Simulation summary

| compound | space group | case | theory | remark | surface energy σ [J/m^2] |
|---|---|---|---|---|---|
| Ca5ZnPb3 (10-10) surface | P6_3/mcm, no. 193 | 8.1 Å thick film | r2SCAN+SOC | doubtful: it includes the strain energy of another functional's geometry | 0.7 |
| Mg2IrAl3 (10-10) surface | P6_3/mmc, no. 194 | 9.1 Å thick film | GGA-PBEsol | - | 1.0 |
| In4GaAs4Sb (010) surface | Cm, no. 8 | 6.5 Å thick film | DFT-LDA | doubtful: it includes the strain energy of another functional's geometry | 0.7 |
| Sc3Zn4Al2 (110) surface | C2/m, no. 12 | 7.7 Å thick film | TM | doubtful: it includes the strain energy of another functional's geometry | 1.8 |
| MgRh3In2 (10-10) surface | P-3m1, no. 164 | 3.9 Å thick film | HSE03 | doubtful: it includes the strain energy of another functional's geometry | 1.8 |
| Zn3SSeTe (100) surface | Imm2, no. 44 | 8.1 Å thick film | GGA-PBEsol | - | 0.4 |
| BaGa2Al4 (100) surface | Cmmm, no. 65 | 9.0 Å thick film | GGA-PBEsol | - | 0.8 |
| Au3In4Sn2 (100) surface | I-4m2, no. 119 | 7.0 Å thick film | r2SCAN+SOC | doubtful: it includes the strain energy of another functional's geometry | 0.6 |
| YPt2In (010) surface | P2_1/m, no. 11 | 8.7 Å thick film | PET-MAD-S 1.6 (machine-learned potential) | - | 1.4 |
| CaP4 | P21/c | (010) surface, 10.3 Å film | HSE | - | 0.8 |
| Zr2TiGe2 (100) surface | P4/mbm, no. 127 | 10.4 Å thick film | OFR2 | doubtful: it includes the strain energy of another functional's geometry | 2.3 |
| Pt4Pd3 (100) surface | Immm, no. 71 | 4.1 Å thick film | EAM (force field) | - | 2.4 |
| TiW | Cmme | (010) surface, 4.5 Å film | r²SCAN | - | 2.7 |
| Rh2Pt | Pnma | (100) surface, 5.4 Å film | r²SCAN | - | 2.6 |
| PdTeSe (010) surface | P2_1/m, no. 11 | 9.8 Å thick film | GGA-PBEsol | - | 0.8 |
| InAl5 (110) surface | P4/mmm, no. 123 | 10.4 Å thick film | HSE03 | doubtful: it includes the strain energy of another functional's geometry | 0.6 |
| HfFe2Ge (110) surface | Fm-3m, no. 225 | 4.2 Å thick film | LDA+SOC | doubtful: it includes the strain energy of another functional's geometry | 2.2 |
| pyroxene-type BiGaO3 (001) surface | - | 14.9 Å thick film | PET-OMat-S+D3(BJ) (machine-learned potential) | - | 1.4 |
| Ir2Pt (100) surface | I4/mmm, no. 139 | 8.2 Å thick film | MS-B86bl | doubtful: it includes the strain energy of another functional's geometry | 2.8 |
| Pd4NiAl5 | P4/mmm | (110) surface, 4.2 Å film | HSE | doubtful: it includes the strain energy of another functional's geometry | 1.4 |
| Ti2CSb (11-20) surface | R-3m, no. 166 | 8.0 Å thick film | LDA (VWN) | doubtful: it includes the strain energy of another functional's geometry | 2.1 |
| Sn6S2SeTe3 | C2/m | (010) surface, 12.9 Å film | GGA-PBEsol | - | 0.3 |
| RbBaBr3 | Pmmn | (100) surface, 4.9 Å film | DFT-LDA | doubtful: it includes the strain energy of another functional's geometry | 0.2 |
| LiMnF4 (010) surface | P2_1/c, no. 14 | 11.6 Å thick film | MACE-MPA-0 (machine-learned potential) | - | 0.4 |
| Cd2HgS2Se (100) surface | Cmc2_1, no. 36 | 6.3 Å thick film | HSE | - | 0.4 |
| Y2Ge5 | Pmmn | (100) surface, 9.7 Å film | HSE | doubtful: it includes the strain energy of another functional's geometry | 1.0 |
| In2Te (100) surface | Cmcm, no. 63 | 8.7 Å thick film | HSE | doubtful: it includes the strain energy of another functional's geometry | 0.3 |
| Sr2PdAg (110) surface | Fm-3m, no. 225 | 13.2 Å thick film | r²SCAN | - | 0.6 |
| Ti2SnN (11-20) surface | R3m, no. 160 | 7.7 Å thick film | GGA-PBEsol | - | 1.7 |
| Bi2Si2O7 (110) surface | C2/m, no. 12 | 11.1 Å thick film | GGA-PBEsol | - | 0.6 |
| Rb2TlBr3 (001) surface | Immm, no. 71 | 7.2 Å thick film | r²SCAN | - | 0.2 |
| CsKNa2Te2 (10-10) surface | P-3m1, no. 164 | 13.9 Å thick film | HSE | - | 0.5 |